{"compound": "Rh₃ScRa₂", "space_group": "Immm, no. 71", "method": "r²SCAN", "total magnetic moment per atom [μB/atom]": 0.00}
{"compound": "Mg2ScAlO5", "space_group": "P63/mmc", "method": "G0W0@r²SCAN, before the exciton", "computed G₀W₀ quasiparticle gap (excitonic effects neglected) [eV]": 6.49}